We ran r2SCAN+rVV10 on an isolated slab with 5 metal-atom layers built from bulk non-polar Pbcn HfO2 in the (111) orientation (4.9 × 5.7 × 5.2 Å cell setting, +3% equibiaxial strain, adsorbate-free) (remark: not checked against measurements) and found that its mean bond length of O bound to 2 cations (at the surface) is 1.98 Å, its mean Bader charge of O bound to 2 cations (at the surface) is -1.25 e, its mean bond length of O bound to 3 cations (at the surface) is 2.15 Å and its mean Bader charge of O bound to 3 cations (at the surface) is -1.36 e. When an unsupported 7-cation-layer (011) slab cleaved from ferroelectric o-Hf0.5Zr0.5O2 (Pca21) (adsorbate-free, polar along c, Hf and Zr ordered in alternate layers) is calculated with r2SCAN+rVV10 (remark: not checked against measurements; it may have no barrier to the lower form; only metastable), the mean bond length of O bound to 2 cations (at the polarization's negative face) is 2.00 Å, the mean Bader charge of O bound to 2 cations (at the polarization's negative face) is -1.25 e, the mean bond length of O bound to 3 cations (at the polarization's negative face) is 2.12 Å and the mean Bader charge of O bound to 3 cations (at the polarization's negative face) is -1.31 e. When an unsupported 2-cation-layer (111) slab cleaved from ferroelectric o-ZrO2 (Pca21) (polar axis along c, 1×2 cell, 1 O²⁻ moved from the negative to the positive face per 92 Å² cell, face polarity as cut) is calculated with r2SCAN+rVV10 (remark: not checked against measurements; the film left that phase as it relaxed, and what it became depends on the search), the mean bond length of O bound to 2 cations (at the polarization's negative face) is 2.00 Å, the mean Bader charge of O bound to 2 cations (at the polarization's negative face) is -1.27 e, the mean bond length of O bound to 3 cations (at the polarization's negative face) is 2.14 Å, the mean Bader charge of O bound to 3 cations (at the polarization's negative face) is -1.34 e, the mean bond length of O bound to 4 cations (at the polarization's negative face) is 2.20 Å and the mean Bader charge of O bound to 4 cations (at the polarization's negative face) is -1.35 e. We ran r2SCAN+rVV10 on an unsupported orthorhombic TiO2(100) film (α-PbO2 type, Pbcn, 5 cation layers) (indexed with a = 4.5 Å, b = 5.5 Å, c = 4.9 Å, no adsorbates) (remark: not checked against measurements) and found that its mean bond length of O bound to 2 cations (at the surface) is 1.82 Å, its mean Bader charge of O bound to 2 cations (at the surface) is -1.04 e, its mean bond length of O bound to 3 cations (at the surface) is 1.96 Å and its mean Bader charge of O bound to 3 cations (at the surface) is -1.19 e.